Computed values

When Pt4Pd4Zn [I4/mmm] is calculated with PBEsol+DMFT, the largest persistent d-electron local moment in the paramagnet is 0.068 μ_B, the largest instantaneous d-shell magnetic moment is 0.730 μ_B and the quasiparticle mass enhancement factor m*/m$_b$ is 1.051.
When orthorhombic IrV$_2$WO$_8$ [Imm2] is calculated with PBEsol+DMFT, the largest persistent d-electron local moment in the paramagnet is 1.898 μ_B and the largest instantaneous d-shell magnetic moment is 2.203 μ_B.
We ran PBEsol+DMFT on Te substituting for Se in W3VS7Se [P3m1] (1 in 4) and found that its largest persistent d-electron local moment in the paramagnet is 0.508 μ_B and its largest instantaneous d-shell magnetic moment is 1.836 μ_B.
When the (010) facet of orthorhombic RuTi$_2$ [Cmcm] (slab thickness = 6.6 Å) is calculated with PBEsol+DMFT, the largest persistent d-electron local moment in the paramagnet is 0.322 μ_B, the largest instantaneous d-shell magnetic moment is 1.640 μ_B and the quasiparticle mass enhancement factor m*/m$_b$ is 1.241.
When tetragonal CoFeN$_2$ [P$\bar{4}$m2] is calculated with PBEsol+DMFT, the largest persistent d-electron local moment in the paramagnet is 0.302 μ_B, the largest instantaneous d-shell magnetic moment is 1.852 μ_B and the quasiparticle mass enhancement factor m*/m$_b$ is 1.494.
When BaInVF6 [P3m1] is calculated with PBEsol+DMFT, the largest persistent d-electron local moment in the paramagnet is 1.963 μ_B and the largest instantaneous d-shell magnetic moment is 2.081 μ_B.
We ran PBEsol+DMFT on β-iron disilicide and found that its largest persistent d-electron local moment in the paramagnet is 0.022 μ_B and its largest instantaneous d-shell magnetic moment is 1.553 μ_B.
When trigonal RuPbTeO$_6$ [P312] is calculated with PBEsol+DMFT, the largest persistent d-electron local moment in the paramagnet is 1.609 μ_B and the largest instantaneous d-shell magnetic moment is 2.027 μ_B.